Task: estimate the PBE result for a neutral Sn-on-Co antisite in quaternary Heusler MnCoNiSn (space group F-43m) (32-atom cell).
Answer: density of states within about 0.4 eV of the Fermi energy 0.693 states/eV per atom, spin polarization ratio near the Fermi energy -34.82 %, total magnetization of the cell 38.7 Bohr magnetons and maximum local spin moment 3.386 Bohr magnetons

Q: What does PBEsol give for a neutral vacancy on the Ru sublattice in rhombohedral RuPdSi$_{4}$ (space group R$\bar{3}$m, No. 166) (24-atom cell, from the pure elements)?
A: The formation energy E$_{f}$ is 1.87 eV.

Task: estimate the LDA result for a neutral vacancy on the C sublattice (site 5 of 8) in monoclinic SnSi$_{7}$C$_{8}$ (space group Cm, No. 8) (32-atom cell, from the pure elements) (remark: doubtful: it includes the strain energy of another functional's geometry).
Answer: formation energy E$_{f}$ 4.13 eV

Q: What does PBE give for trigonal HgZnO$_{2}$ (space group P3m1, No. 156)?
A: The calculated energy gap is 0.00 eV.

Q: What does PBEsol give for substitutional Bi on the Pb site in rhombohedral PbCdSe$_{2}$ (space group R$\bar{3}$m, No. 166) (1 in 7)?
A: The calculated widest gap in the density of states around E$_{F}$ is 0.292 eV and the calculated energy gap between occupied and unoccupied states is 0.000 eV.

Q: What does r²SCAN give for a neutral H interstitial in Si2N2O (space group Cmc21) (40-atom cell)?
A: The total magnetization of the cell is 1 Bohr magnetons and the maximum local spin moment is 0.725 Bohr magnetons.

Task: estimate the LDA result for an orthorhombic YNiC$_{2}$(010) slab (space group Amm2, No. 38) (4.5 Å film).
Answer: density of states within about 0.2 eV of the Fermi energy 0.721 states/eV per atom

Q: What does PET-OMat-S (machine-learned potential) give for tetragonal FeCoPtNi (space group P4mm, No. 99) (remark: without LO-TO splitting)?
A: The ω$_{max}$(Γ) is 259 cm⁻¹.

Q: What does PBE give for substitutional Pt on the Ni site in B2 NiAl (space group Pm$\bar{3}$m, No. 221) (1 in 16)?
A: The substitution energy E$_{sub}$ is -0.52 eV.

Q: What does PBE give for a MoAlB MAB phase(001) slab (6.2 Å film) (remark: doubtful: it includes the strain energy of another functional's geometry)?
A: The surface formation energy is 2.74 J m⁻².

Task: estimate the PBEsol result for substitutional C on the N site (next to 3 Hf and 3 Nb) in trigonal HfTaNb$_{2}$N$_{4}$ (space group P3m1, No. 156) (1 in 16).
Answer: substitution energy E$_{sub}$ 1.65 eV

Task: estimate the PET-OMAD-S (machine-learned potential) result for orthorhombic Au$_{2}$TlGa$_{3}$ (space group Fmm2, No. 42).
Answer: bulk modulus B$_{0}$ 71 GPa

Task: estimate the PBE result for a nanosheet of ZrTiTe$_{4}$.
Answer: workfunction 4.92 eV

Q: What does LDA give for a hexagonal ZrTiGe$_{2}$(11$\bar{2}$0) slab (space group P$\bar{6}$m2, No. 187) (4.0 Å film)?
A: The calculated energy gap is 0.00 eV.

Q: What does rev-vdW-DF2 give for trigonal WMoSeTe$_{2}$S (space group P3m1, No. 156)?
A: The calculated density is 8.129 g/cm3, the average nearest-neighbor distance ⟨d$_{NN}$⟩ is 2.573 Å, the a is 3.383 Å, the lattice constant c is 13.32 Å, the average bond length from Te to its 3 closest atoms is 2.726 Å and the average bond length from S to its 3 closest atoms is 2.442 Å.

Q: What does r²SCAN+D3(BJ) give for a cubic BSb(110) slab (3.7 Å film)?
A: The surface formation energy is 1.17 J m⁻².

Q: What does PBE give for cubic Hf$_{4}$C$_{3}$N (space group Pm$\bar{3}$m, No. 221)?
A: The density of states within about 0.4 eV of the Fermi energy is 0.193 states/eV per atom.

Q: What does r²SCAN give for monoclinic Al$_{2}$In$_{2}$BP$_{5}$ (space group Cm, No. 8)?
A: The average volume per atom is 20.3 A^3/atom.

Task: estimate the PBEsol result for neutral antisite Se on the Ni sublattice in rhombohedral NiSe (30-atom cell).
Answer: density of states within about 0.4 eV of the Fermi energy 0.580 states/eV per atom

Q: What does PBE+D3 give for orthorhombic MgIn (space group Amm2, No. 38)?
A: The density of states within about 0.4 eV of the Fermi energy is 0.423 states/eV per atom.

Q: What does HSE06@PBE give for tetragonal SiS$_{2}$ (space group I$\bar{4}$2d, No. 122)?
A: The calculated energy gap is 4.33 eV.

Q: What does PBE give for an orthorhombic TaW$_{2}$Mo$_{2}$(010) slab (space group Fmm2, No. 42) (6.8 Å film)?
A: The average nearest-neighbor distance ⟨d$_{NN}$⟩ is 2.713 Å, the geometric slab thickness excluding atomic radii is 4.716 Å and the closest atom–atom distance is 2.682 Å.

Q: What does PBE give for a neutral As-on-Al antisite in zinc-blende AlAs (space group F-43m) (54-atom cell)?
A: The mean outward relaxation of the nearest neighbours around the defect is 0.131 Å and the maximum host-atom displacement is 0.131 Å.

Task: estimate the PET-OMat-S (machine-learned potential) result for the (10-10) surface of hcp Au (space group P63/mmc) (20.2 Å film).
Answer: surface formation energy 0.64 J m⁻²
Measurements on Au (Fm-3m) find a mean surface energy of 1.41 J/m² (near melting point).

Q: What does PBE+D3(BJ) give for the (010) surface of Ba2LaSbO6 (space group C2/m) (12.1 Å film)?
A: The ionization potential (IP) is 4.60 eV.

Q: What does PET-OMAD-S (machine-learned potential) give for the (010) surface of SrScSn2Si2 (space group Amm2) (8.5 Å film)?
A: The surface formation energy is 0.62 J m⁻².

Q: What does MS2 give for the (100) surface of stishovite (SiO2) (space group P42/mnm) (6.4 Å film)?
A: The ionization potential (IP) is 8.98 eV.
Experimentally, SiO2 (amorphous) has an ionisation energy of 9.4 eV.

Task: estimate the LDA result for a thin (110)-oriented layer of BP (about 11 Å thick, with As for the outermost P).
Answer: ionization potential (IP) 5.47 eV

Task: estimate the PBEsol result for a nanosheet of CrNbSe$_{3}$S.
Answer: magnetization M 0.39 μB/atom

Q: What does PBE+D3(BJ) give for substitutional Te on the As site (site 4 of 4) in monoclinic GaAl$_{4}$As$_{4}$Sb (space group Cm, No. 8) (1 in 12) (remark: doubtful: it includes the strain energy of another functional's geometry)?
A: The substitution energy E$_{sub}$ is 1.09 eV.

Task: estimate the SevenNet-l3i5+D3(BJ) (machine-learned potential) result for neutral F at an interstitial site in rhombohedral Al$_{2}$S$_{3}$ (space group R$\bar{3}$c, No. 167) (30-atom cell, Al-rich).
Answer: formation energy E$_{f}$ -1.38 eV

Task: estimate the PET-MAD-S 1.6 (machine-learned potential) result for tetragonal TiHfCN (space group P4/mmm, No. 123).
Answer: isotropic shear modulus μ (Hill approximation) 168.1 GPa, isotropic Young's modulus in the Voigt–Reuss–Hill (VRH) scheme 414.3 GPa, c$_{11}$ 455.3 GPa, c$_{12}$ 187.9 GPa, c$_{13}$ 112.0 GPa and c$_{33}$ 590.8 GPa